Within hybrid DFT (HSE06), S incorporated on the F sublattice (next to 2 Ni and 1 Zn) in ZnNi2SrF8 [#65] (1 in 32) is found to have a lattice constant a of 6.844 Å, a lattice parameter b of 7.188 Å, a lattice constant c of 6.592 Å, an average of the 3 shortest interatomic distances from the doping site of 2.335 Å and a per-atom volume change ΔV/V0 of 2.123 %. Y substituting for Pd in L12 PdCu3 [Pm-3m] (1 in 8) was studied in DFT (r2SCAN), where its lattice constant a equals 3.710 Å, its average of the 12 shortest interatomic distances from the doping site equals 2.718 Å and its per-atom volume change ΔV/V0 equals 3.150 %. Within hybrid DFT (HSE06), Bi2ZnF8 [#12] is found to have a lattice constant a of 9.917 Å, a lattice parameter b of 7.308 Å, a lattice constant c of 4.812 Å, a density of 6.466 g/cm³, a mean nearest-neighbor separation of 2.082 Å and a cell angle beta (conventional cell) of 110.7 °. Within DFT (r2SCAN), Li incorporated on the Cu sublattice (site 1 of 4) in zeta-Sn3Cu10 [#176] (1 in 20) is found to have a lattice constant a of 7.312 Å, a lattice constant c of 7.832 Å, an average of the 6 shortest interatomic distances from the doping site of 2.628 Å and a per-atom volume change ΔV/V0 of 0.676 %. Ag substituting for Li (14-fold site) in Li3MgAl4 [P-4m2] (1 in 12) was studied in DFT-PBEsol, where its lattice constant a equals 4.229 Å, its lattice constant c equals 7.502 Å and its per-atom volume change ΔV/V0 equals 0.594 %. Within DFT (r2SCAN), Al4P2AsSb [#38] is found to have a lattice constant a of 4.026 Å, a lattice parameter b of 8.063 Å and a lattice constant c of 11.42 Å. Ge substituting for Sb in Y3Cu3Sb4 [I-43d] (1 in 16) was studied in DFT (r2SCAN), where its lattice constant a equals 9.553 Å, its average of the 3 shortest interatomic distances from the doping site equals 2.538 Å and its per-atom volume change ΔV/V0 equals -0.469 %. Pd4Rh [#166] was studied in DFT (r2SCAN), where its lattice constant a equals 2.754 Å and its lattice constant c equals 33.49 Å. Within DFT (r2SCAN), Nb incorporated on the Si sublattice in HgCu2SiS4 [#31] (1 in 4) is found to have a lattice constant a of 7.696 Å, a lattice parameter b of 6.475 Å, a lattice constant c of 6.305 Å, an average of the 4 shortest interatomic distances from the doping site of 2.334 Å and a per-atom volume change ΔV/V0 of 2.189 %. TiSc3N4 [#65] was studied in DFT (r2SCAN), where its lattice constant a equals 6.263 Å, its lattice parameter b equals 8.831 Å and its lattice constant c equals 3.121 Å. Within DFT (r2SCAN), Zn3BeTe4 [#121] is found to have a lattice constant a of 6.004 Å and a lattice constant c of 11.97 Å. Pt5ZrAs [#123] was studied in DFT (r2SCAN), where its lattice constant a equals 4.026 Å and its lattice constant c equals 7.187 Å.